The etch step (*O)SiF3 + HF(g) + HF(g) → *OH + HF(g) + SiF4(g) (HF breaking the last Si-O back bond, with a second HF as the proton's relay; once the site has reacted with 1 HF) on α-quartz SiO2(0001) surface with 9.7 F atoms/nm² (computational cell spanning 1.44 nm² in the surface plane) was studied in r2SCAN+rVV10 (remark: this method missed its lab check on barriers; a higher saddle may lie on the way; a lower adsorbed state, with the proton already passed, may exist; the saddle covers only a later part of the step), where its E_act (adsorbed reactants → TS) equals 1.29 eV.

The etch step (*Si)3Si• + BCl3(g) → (*Si)3SiCl + BCl2(g) (the dangling bond taking Cl from BCl3) on H-Si(111) surface with each top Si atom singly terminated (computational cell spanning 1.15 nm² in the surface plane) was studied in rev-vdW-DF2//r2SCAN+rVV10 (remark: r2SCAN+rVV10 missed its lab check on barriers; a state is metallic, and so sensitive to the k-mesh; semilocal DFT tends to lower or remove radicals' barriers), where its E_act (adsorbed reactants → TS) equals 1.28 eV and its maximum energy increase from any state to any later state along the reaction path, counting desorption equals 1.50 eV.